Computed values

r²SCAN+rVV10 predicts that Cu2Br13 (space group P-1) has a site-averaged Cu spin moment (incl. induced contributions) of 0.50 Bohr magnetons. DFT-r2SCAN predicts that NaMoTeO6 (space group P-31c) has a site-averaged Mo spin moment (incl. induced contributions) of 0.81 Bohr magnetons. DFT-r2SCAN gives Sc6CSb2 (space group Fm-3m) a site-averaged Sc spin moment (incl. induced contributions) of 0.68 Bohr magnetons. r²SCAN+U predicts that MnP4O11 (space group P2_1/c) has a site-averaged Mn spin moment (incl. induced contributions) of 5 Bohr magnetons. DFT-r2SCAN gives HfFe2P2 (space group P-3m1) (remark: With all its spins parallel, the crystal lies 77 meV per spin above this order in r2SCAN, which is far more than in the model. So its spins don't follow the model, and none of these values can be relied on) a site-averaged Fe spin moment (incl. induced contributions) of 1.94 Bohr magnetons. DFT-r2SCAN gives Sr2YMn2AlO7 (space group Ima2) a site-averaged Mn spin moment (incl. induced contributions) of 4.86 Bohr magnetons. r²SCAN+U predicts that B2 EuTe has a site-averaged Eu spin moment (incl. induced contributions) of 6.98 Bohr magnetons. r²SCAN+U predicts that RaNiF4 (space group Cmc2_1) has a site-averaged Ni spin moment (incl. induced contributions) of 2 Bohr magnetons. r²SCAN+U predicts that CaMn3(CO3)4 (space group R32) has a site-averaged Mn spin moment (incl. induced contributions) of 5 Bohr magnetons. DFT-r2SCAN predicts that pyrochlore Dy2Ru2O7 has a site-averaged Ru spin moment (incl. induced contributions) of 1.86 Bohr magnetons. DFT-r2SCAN predicts that FeAuO4 (space group I4_1md) has a site-averaged Fe spin moment (incl. induced contributions) of 4.59 Bohr magnetons. r²SCAN+U gives NiMn2SnO6 (space group P1) a site-averaged Ni spin moment (incl. induced contributions) of 2 Bohr magnetons. DFT-r2SCAN gives Ba2FeReO6 (space group I4/mmm) a site-averaged Fe spin moment (incl. induced contributions) of 3 Bohr magnetons. r²SCAN+rVV10 gives RaGdAgSe3 (space group Cmcm) a site-averaged Gd spin moment (incl. induced contributions) of 7 Bohr magnetons. r²SCAN+U gives Na2InCrO4 (space group P2/m) a site-averaged Cr spin moment (incl. induced contributions) of 3 Bohr magnetons. r²SCAN+U gives Tl3PbNi2F9 (space group P-3m1) a site-averaged Ni spin moment (incl. induced contributions) of 2 Bohr magnetons. r²SCAN+rVV10 gives MnSb4Se7 (space group Cm) a site-averaged Mn spin moment (incl. induced contributions) of 5 Bohr magnetons. DFT-r2SCAN predicts that Ca5Ir3O12 (space group P-62m) has a site-averaged Ir spin moment (incl. induced contributions) of 1.63 Bohr magnetons. r²SCAN+U gives K2NaNiF6 (space group I4/mmm) a site-averaged Ni spin moment (incl. induced contributions) of 1 Bohr magnetons. r²SCAN+U predicts that Sr2ScCrO6 (space group C2/m) has a site-averaged Cr spin moment (incl. induced contributions) of 1 Bohr magnetons. r²SCAN+U+rVV10 predicts that FeHfBr6 (space group C2/c) has a site-averaged Fe spin moment (incl. induced contributions) of 4 Bohr magnetons. DFT-r2SCAN predicts that La8FeSn2 (space group C2/m) has a site-averaged Fe spin moment (incl. induced contributions) of 1.42 Bohr magnetons. DFT-r2SCAN predicts that RbK2CeF8 (space group I-4m2) has a site-averaged F spin moment (incl. induced contributions) of 0.13 Bohr magnetons. DFT-r2SCAN gives Sr2CoInO5 (space group Cmc2_1) a site-averaged Co spin moment (incl. induced contributions) of 3.82 Bohr magnetons. DFT-r2SCAN predicts that TlMnIO6 (space group P312) has a site-averaged Mn spin moment (incl. induced contributions) of 3 Bohr magnetons. r²SCAN+U predicts that CoF3 (space group I4/mcm) has a site-averaged Co spin moment (incl. induced contributions) of 4 Bohr magnetons. r²SCAN+U+rVV10 gives Fr2NiI5 (space group I4mm) a site-averaged Ni spin moment (incl. induced contributions) of 1 Bohr magnetons. DFT-r2SCAN predicts that V5Mn4Fe (space group P4/mmm) (remark: may be wrong, to judge by measurements) has a site-averaged Fe spin moment (incl. induced contributions) of 2.45 Bohr magnetons. DFT-r2SCAN gives Cu2MnHfS4 (space group I-42m) a site-averaged Mn spin moment (incl. induced contributions) of 5 Bohr magnetons. DFT-r2SCAN predicts that FeRh3Ga4 (space group P4/mmm) has a site-averaged Fe spin moment (incl. induced contributions) of 2 Bohr magnetons. DFT-r2SCAN predicts that Sm3ReO7 (space group Amm2) has a site-averaged Re spin moment (incl. induced contributions) of 1.78 Bohr magnetons. r²SCAN+U gives TlAlVF6 (space group Imma) a site-averaged V spin moment (incl. induced contributions) of 3 Bohr magnetons.